Simulation summary

At the RPBE//r2SCAN+rVV10 level, GaN(10-10), with one OH on each top Ga and one H on each top N, after replacing 1.0 OH per nm² by Cl (0.99 nm² cell) shows a shift of the vacuum level from the unmodified surface (against the potential deep in the slab) of 0.26 eV.
According to TASK, O interstitial near the o-Hf0.5Zr0.5O2(100)/a-SiO2 interface (d = 1.3 Å into a-SiO2 (interface 1), coordination 1 O + 1 Si for charge 0 and 1 Hf + 1 Si for charge -2) (remark: one site in one model; the same calculation in HSE06 missed its lab check) has an effective correlation energy U (charge -1) of -1.13 eV.
At the LAK on r2SCAN geometries level, a Zn atom (bonded to 5 O; 3.59 Å from the defect) at interstitial H (charge -1; as H on metal; nearest metals Zn at 1.7 Å, In at 1.9 Å, In at 2.7 Å, In at 3.1 Å and In at 3.2 Å) in a-In-Zn-O (cation ratio In:Zn = 2:1) (remark: such values missed their lab check; a learned potential made the glass; usually not the lowest form at this charge) shows a quadrupole coupling C_Q of ⁶⁷Zn of 12.4 MHz.
At the r2SCAN meta-GGA level, zirconium carbide (Fm-3m) (under uniaxial tension along [111], all other stress components relaxed) (remark: past the first instability in r2SCAN) shows a strain energy (at 32.5% tensile strain) of 1274.1 meV/atom, a strain energy (at 35% tensile strain) of 1423.9 meV/atom, a strain energy (at 37.5% tensile strain) of 1572.8 meV/atom and a strain energy (at 40% tensile strain) of 1718.1 meV/atom.
According to harmonic transition-state theory on rev-vdW-DF2, the reaction Co(cyclo[CCHCHCHCH])(Cp)* → Co(Cp)* + cyclo[CCHCHCHCH]* on Co/Si-terminated CoSi(100) (remark: this method missed its lab check on barriers; an adsorbate's ring lies on the surface, and has nearly left its metal) has a log10 of the forward rate constant in s⁻¹ (200 °C) of 4.2, a log10 of the forward rate constant in s⁻¹ (300 °C) of 5.8 and a log10 of the forward rate constant in s⁻¹ (400 °C) of 6.9.
According to binary-encounter-Bethe (BEB) theory on G0W0 levels//ωB97X-D3(BJ), gaseous InH(OH)2 (name: hydridodihydroxoindium) (remark: not checked against measurements) has a total electron-impact ionization cross section at 100 eV of 8.81 Å², a total electron-impact ionization cross section at 200 eV of 7.59 Å², a total electron-impact ionization cross section at 500 eV of 4.81 Å² and a total electron-impact ionization cross section at 1000 eV of 3.02 Å².
At the PBE0-D3(BJ)/SMD//B3LYP-D4 level, the hydrolysis of the Si–O bond of Si(OH)3-OH in aqueous solution (pure water, 6 explicit water molecules added, via the associative pathway) (remark: this method missed its lab check; the change with temperature is unreliable) shows a log10 of the Eyring rate per bond in s⁻¹ (80 °C, in pure water) of 0.7 and a log10 of the Eyring rate per bond in s⁻¹ (160 °C, in pure water) of 1.0.
According to LDA on r2SCAN+rVV10 geometries, Si on the Hf sublattice at the 180° domain boundary on (010) in polar orthorhombic HfO2 (Pca2_1, No. 29) (tetragonal pattern preserved, polar layers aligned, ε = +1% biaxial ⊥ polar axis, q = 0, site (0, 0, 0) in the non-polar parent cell, 53 Å² of wall per defect, O kept within its cation tetrahedron during wall motion) (remark: not checked against measurements; may be far too low, as this method favours a form midway through the step) has a barrier for the same area of wall without the defect of 0.255 eV.